Simulation summary

In4Se3S, Sb substituting for Se (SbSe) (site 3 of 3) in a sheet, 1 in 12
functional: HSE
remark: doubtful: it includes the strain energy of another functional's geometry
substitution energy: 2.28 eV

ReAgF6 (space group R-3, rhombohedral), Tc substituting for Re (TcRe), 1 in 4
functional: r²SCAN
remark: doubtful: two programs disagree under PBEsol
substitution energy: -0.41 eV

Ca5GaGe2 (space group I4/mcm, tetragonal), In substituting for Ga (InGa), 1 in 4
functional: rMS-RPBEl
remark: doubtful: it includes the strain energy of another functional's geometry
substitution energy: -0.32 eV

Ga6P2As3Sb (space group Pmm2, orthorhombic), Mg substituting for Ga (MgGa) (site 1 of 4), 1 in 12
functional: r2SCAN+SOC
remark: doubtful
substitution energy: 0.31 eV

Pd14ZnAs (space group Amm2), Ag substituting for Pd (site 1 of 7), 1 in 28
functional: GGA-PBEsol
substitution energy: -0.15 eV

TiCu8 (space group I4/mmm, tetragonal), Ag substituting for Cu (AgCu) (next to 10 Cu and 2 Ti), 1 in 24
functional: r2SCAN-L
remark: doubtful: it includes the strain energy of another functional's geometry
substitution energy: 0.54 eV

SrAgCu2Sb2 (space group P-3m1), La substituting for Sr, 1 in 4
functional: vdW-DF-cx
remark: doubtful: it includes the strain energy of another functional's geometry
substitution energy: -0.62 eV

L12 TaRh3 (space group Pm-3m, cubic), Mo substituting for Ta (MoTa), 1 in 8
functional: r²SCAN
substitution energy: 1.68 eV

Ca3SiO (space group Pm-3m), As substituting for Si, 1 in 7
functional: BEEF-vdW
remark: doubtful: it includes the strain energy of another functional's geometry
substitution energy: -1.01 eV

CoAgAl3 (space group P3m1, trigonal), Ga substituting for Al (GaAl) (8-fold site), 1 in 18
functional: r2SCAN+SOC
substitution energy: 0.26 eV

Mg2TaPt3 (space group P4/mmm, tetragonal), Cd substituting for Mg (CdMg), 1 in 8
functional: DFT-LDA
substitution energy: 0.86 eV

Sc4SiS3 (space group I4/mmm, tetragonal), Te substituting for S (TeS) (site 1 of 2), 1 in 12
functional: SCAN+rVV10
remark: doubtful: it includes the strain energy of another functional's geometry
substitution energy: 2.47 eV